Computed values

α-quartz SiO2(10-10) with 7.6 vicinal silanols per nm², ordered monolayer of the aminosilane C8H21NSi (O-H* + R-SiMe2(NMe2) → O-SiMe2R* + HNMe2, R = butyl), 2.55 molecules per nm², 2 per cell; BEEF-vdW on rev-vdW-DF2 geometries (remark: this kind of calculation missed its lab check; such changes were mostly too negative); change in work function on coating (the step in the vacuum level, with no band bending) -1.09 eV